Simulation summary

Compound & Method & Remark & Result \\
\hline
In0.6875Ga0.3125As/In0.5625Al0.4375As on In0.625Al0.375As(001) & HSE06 + SOC & - & electron barrier from In$_{0.6875}$Ga$_{0.3125}$As into In$_{0.5625}$Al$_{0.4375}$As 0.545 eV; hole barrier from In$_{0.6875}$Ga$_{0.3125}$As into In$_{0.5625}$Al$_{0.4375}$As 0.233 eV; theoretical bandgap of In$_{0.6875}$Ga$_{0.3125}$As 0.464 eV; theoretical bandgap of In$_{0.5625}$Al$_{0.4375}$As 1.24 eV \\
C2/c Y2MoO6(010) on P63/mmc WS2(0001) & r2SCAN+rVV10 & - & interfacial work of separation 0.319 J/m^2; shortest distance across the interface 2.94 angstrom; interfacial dipole energy 0.148 eV \\
film of Al$_2$O$_3$(11$\bar{2}$3) [R$\bar{3}$c] on RbDyO$_2$(10$\bar{1}$4) [R$\bar{3}$m] & r2SCAN+rVV10 & - & interfacial work of separation 1.93 J/m^2; shortest distance across the interface 1.75 angstrom; interfacial dipole energy 2.11 eV \\
P-6m2 NbN(10-10) on Fd-3m C(100) & r2SCAN+rVV10 with HSE06 band edges & this method failed a lab check: a barrier's change between two metals on one substrate & electron Schottky barrier 3.45 eV; hole Schottky barrier 1.85 eV \\